At the r²SCAN+rVV10 level, P on Te's site in α-As2Te3 [C2/m] (on the 4i site with 3 As neighbours at a mean 2.80 Å) shows a r_min(P–As), charge state q = -1 of 2.37 angstrom and an off-center distance of the P dopant, charge state -1 of 0.29 angstrom.